Simulation summary

Compound	Symmetry	Theory	Result
BrGaO	Pca2₁, orthorhombic	r2SCAN+rVV10	average volume per atom 21.1 Å³ per atom
BaPd3Bi	Imma	r2SCAN+rVV10	ε′(633 nm) -0.17; imaginary part of the dielectric constant at a wavelength of 633 nm 15
NiSi₂Ta₂	C2/m, monoclinic	DFT (r2SCAN)	G-modulus 121 GPa; Young's modulus 310 GPa; Poisson ratio 0.28; mass per unit volume 11.3 g/cm³; incompressibility K 231 GPa; universal anisotropy index A^U 0.16
O₅PTe	Pnma, orthorhombic	DFT (r2SCAN)	hyperbolic bandwidth 1.88 eV; absorptive part ε2 of the interband dielectric function averaged from 800 to 2500 nm 1.4
AgBr₄Te	Cccm, orthorhombic	r2SCAN+rVV10	imaginary part of the interband dielectric function at 0.5 eV 12; imaginary part of the interband dielectric function at 0.75 eV 5.2; imaginary part of the interband dielectric function at 1 eV 5.5; imaginary part of the interband dielectric function at 1.25 eV 5.3; imaginary part of the interband dielectric function at 1.5 eV 2.9; imaginary part of the interband dielectric function at 2 eV 1.8
Ca₈Pt₂Sb	C2/m, monoclinic	DFT (r2SCAN)	Ca-3d N(EF) per eV per Ca atom 0.42; Pt-5d N(EF) per eV per Pt atom 0.083; Sb-5s N(EF) per eV per Sb atom 0.018; Sb-5p N(EF) per eV per Sb atom 0.16
BaGaLaSe₄	P2₁/m, monoclinic	r2SCAN+rVV10	mh* (∥ b) 0.21 m_0; hole effective mass mh* at 9° from [100] 2.3 m_0; hole effective mass at 9° from the c* axis 3.5 m_0
Cu₂NbZn	P4/mmm, tetragonal	DFT (r2SCAN)	unsigned quadrupole coupling constant (QCC) of Cu 0.913 MHz; highest Cu NQR frequency 0.457 MHz; principal EFG component Vzz at the Zn site -0.41 ×10²¹ V/m²; EFG asymmetry parameter η at the Zn site 0.00; unsigned quadrupole coupling constant (QCC) of Zn 1.21 MHz; highest Zn NQR frequency 0.363 MHz